{"compound": "layered hexagonal (held flat) AlN with Lu on 33.3% of the cation sites", "system": "clamped to the wurtzite phase's (0001) plane at +2% biaxial strain, one quasi-random Al32Lu16N48 cell", "method": "r2SCAN+rVV10", "remark": "not checked against measurements", "energy relative to the wurtzite film [meV per formula unit]": 203.1}
{"compound": "h-BN-like ZnO with 16.7% Mg substitution on the cation sublattice, layers constrained to be planar", "system": "in-plane lattice fixed to that of wurtzite (0001) at +1% biaxial strain, one Zn40Mg8O48 special quasirandom structure", "method": "LDA", "remark": "not checked against measurements", "energy relative to the wurtzite film [meV per formula unit]": 185.6}
{"compound": "h-BN-like GaN with 33.3% In substitution on the cation sublattice, layers constrained to be planar", "system": "in-plane lattice fixed to that of wurtzite (0001) at -1% biaxial strain, one Ga32In16N48 special quasirandom structure", "method": "LDA", "remark": "not checked against measurements", "energy relative to the wurtzite film [meV per formula unit]": 572.8}
{"compound": "h-BN-like AlN with 8.33% Sc substitution on the cation sublattice, layers constrained to be planar", "system": "in-plane lattice fixed to that of wurtzite (0001) at +1% biaxial strain, one Al44Sc4N48 special quasirandom structure", "method": "HSE06 on r2SCAN+rVV10 geometries", "remark": "not checked against measurements", "energy relative to the wurtzite film [meV per formula unit]": 301.8}
{"compound": "h-BN-like GaN with 8.33% B substitution on the cation sublattice, layers constrained to be planar", "system": "in-plane lattice fixed to that of wurtzite (0001) at -1% biaxial strain, one Ga44B4N48 special quasirandom structure", "method": "r2SCAN+rVV10", "remark": "not checked against measurements", "energy relative to the wurtzite film [meV per formula unit]": 521.9}
{"compound": "h-BN-like GaN with 4.17% B substitution on the cation sublattice, layers constrained to be planar", "system": "in-plane lattice fixed to that of wurtzite (0001) at +1% biaxial strain, one Ga46B2N48 special quasirandom structure", "method": "r2SCAN", "remark": "not checked against measurements", "energy relative to the wurtzite film [meV per formula unit]": 488.4}
{"compound": "layered hexagonal (held flat) GaN with Y on 16.7% of the cation sites", "system": "clamped to the wurtzite phase's (0001) plane at -1% biaxial strain, one quasi-random Ga40Y8N48 cell", "method": "LDA", "remark": "not checked against measurements", "energy relative to the wurtzite film [meV per formula unit]": 489.1}
{"compound": "h-BN-like AlN with 33.3% Sc substitution on the cation sublattice, layers constrained to be planar", "system": "in-plane lattice fixed to that of wurtzite (0001) at -1% biaxial strain, one Al32Sc16N48 special quasirandom structure", "method": "PBEsol", "remark": "not checked against measurements", "energy relative to the wurtzite film [meV per formula unit]": 253.0}
{"compound": "h-BN-like AlN with 16.7% Gd substitution on the cation sublattice, layers constrained to be planar", "system": "in-plane lattice fixed to that of wurtzite (0001) at +1% biaxial strain, one Al40Gd8N48 special quasirandom structure", "method": "HSE06 on r2SCAN+rVV10 geometries", "remark": "not checked against measurements", "energy relative to the wurtzite film [meV per formula unit]": 365.3}
{"compound": "h-BN-like AlN with 8.33% In substitution on the cation sublattice, layers constrained to be planar", "system": "in-plane lattice fixed to that of wurtzite (0001) at -1% biaxial strain, one Al44In4N48 special quasirandom structure", "method": "PBEsol", "remark": "not checked against measurements", "energy relative to the wurtzite film [meV per formula unit]": 516.1}
{"compound": "layered hexagonal (held flat) AlN with Sc on 25% of the cation sites", "system": "clamped to the wurtzite phase's (0001) plane at -1% biaxial strain, one quasi-random Al36Sc12N48 cell", "method": "LDA", "remark": "not checked against measurements", "energy relative to the wurtzite film [meV per formula unit]": 311.2}
{"compound": "h-BN-like AlN with 4.17% B substitution on the cation sublattice, layers constrained to be planar", "system": "in-plane lattice fixed to that of wurtzite (0001) at -2% biaxial strain, one Al46B2N48 special quasirandom structure", "method": "r2SCAN", "remark": "not checked against measurements", "energy relative to the wurtzite film [meV per formula unit]": 573.7}
{"compound": "h-BN-like GaN with 25% Sc substitution on the cation sublattice, layers constrained to be planar", "system": "in-plane lattice fixed to that of wurtzite (0001) at -3% biaxial strain, one Ga36Sc12N48 special quasirandom structure", "method": "r2SCAN", "remark": "not checked against measurements", "energy relative to the wurtzite film [meV per formula unit]": 545.3}
{"compound": "layered hexagonal (held flat) AlN with B on 16.7% of the cation sites", "system": "clamped to the wurtzite phase's (0001) plane at -3% biaxial strain, one quasi-random Al40B8N48 cell", "method": "r2SCAN", "remark": "not checked against measurements", "energy relative to the wurtzite film [meV per formula unit]": 456.6}
{"compound": "layered hexagonal (held flat) AlN with Zn on 8.33% of the cation sites and Si on 8.33% of the cation sites", "system": "clamped to the wurtzite phase's (0001) plane at +1% biaxial strain, one quasi-random Al40Zn4Si4N48 cell", "method": "LDA", "remark": "not checked against measurements", "energy relative to the wurtzite film [meV per formula unit]": 351.1}
{"compound": "h-BN-like GaN with 50% Sc substitution on the cation sublattice, layers constrained to be planar", "system": "in-plane lattice fixed to that of wurtzite (0001) at +3% biaxial strain, one Ga24Sc24N48 special quasirandom structure", "method": "r2SCAN", "remark": "not checked against measurements", "energy relative to the wurtzite film [meV per formula unit]": 72.4}
{"compound": "h-BN-like ZnO with 66.7% Mg substitution on the cation sublattice, layers constrained to be planar", "system": "in-plane lattice fixed to that of wurtzite (0001) at +2% biaxial strain, one Mg32Zn16O48 special quasirandom structure", "method": "r2SCAN+rVV10", "remark": "not checked against measurements", "energy relative to the wurtzite film [meV per formula unit]": 29.7}
{"compound": "h-BN-like AlN with 16.7% Lu substitution on the cation sublattice, layers constrained to be planar", "system": "in-plane lattice fixed to that of wurtzite (0001) at +1% biaxial strain, one Al40Lu8N48 special quasirandom structure", "method": "r2SCAN+rVV10", "remark": "not checked against measurements", "energy relative to the wurtzite film [meV per formula unit]": 312.9}
{"compound": "layered hexagonal (held flat) AlN with In on 16.7% of the cation sites", "system": "clamped to the wurtzite phase's (0001) plane at +3% biaxial strain, one quasi-random Al40In8N48 cell", "method": "r2SCAN", "remark": "not checked against measurements", "energy relative to the wurtzite film [meV per formula unit]": 309.0}
{"compound": "layered hexagonal (held flat) AlN with Gd on 8.33% of the cation sites", "system": "clamped to the wurtzite phase's (0001) plane at +1% biaxial strain, one quasi-random Al44Gd4N48 cell", "method": "HSE06 on r2SCAN+rVV10 geometries", "remark": "not checked against measurements", "energy relative to the wurtzite film [meV per formula unit]": 351.2}
{"compound": "layered hexagonal (held flat) GaN with Y on 8.33% of the cation sites", "system": "clamped to the wurtzite phase's (0001) plane at +1% biaxial strain, one quasi-random Ga44Y4N48 cell", "method": "r2SCAN", "remark": "not checked against measurements", "energy relative to the wurtzite film [meV per formula unit]": 457.4}
{"compound": "h-BN-like AlN with 16.7% La substitution on the cation sublattice, layers constrained to be planar", "system": "in-plane lattice fixed to that of wurtzite (0001) at +3% biaxial strain, one Al40La8N48 special quasirandom structure", "method": "PBEsol", "remark": "not checked against measurements", "energy relative to the wurtzite film [meV per formula unit]": 264.8}
{"compound": "layered hexagonal (held flat) AlN with Y on 16.7% of the cation sites", "system": "clamped to the wurtzite phase's (0001) plane at +1% biaxial strain, one quasi-random Al40Y8N48 cell", "method": "PBEsol", "remark": "not checked against measurements", "energy relative to the wurtzite film [meV per formula unit]": 292.7}
{"compound": "h-BN-like AlN with 33.3% In substitution on the cation sublattice, layers constrained to be planar", "system": "in-plane lattice fixed to that of wurtzite (0001) at 0% biaxial strain, one Al32In16N48 special quasirandom structure", "method": "r2SCAN+rVV10", "remark": "not checked against measurements", "energy relative to the wurtzite film [meV per formula unit]": 522.9}